With r2SCAN+rVV10, we obtain for monoclinic C₆H₄ClNO₃ in P2₁/c, monoclinic a quadrupole coupling size (Cl) of 71.8 MHz and a highest NQR line (Cl) of 36.0 MHz. Calculations on Mg3Rh2Cu3 in Pmmm with r²SCAN yield a mean Bader charge (Mg) of 1.57 e, a mean Bader charge (Rh) of -1.58 e and a mean Bader charge (Cu) of -0.52 e. With r²SCAN, we obtain for Pd2In3 in P-3m1 a wavelength (dip in reflectance) of 460 nm and a reflectance (dip in reflectance) of 53 %. With r²SCAN, we obtain for tetragonal CaY₄Pd₅ in P4/mmm, tetragonal an absorption of a small sphere in water (400 to 700 nm) of 35 μm²/μm³ and an absorption of a small sphere in water (700 to 1350 nm) of 7.1 μm²/μm³.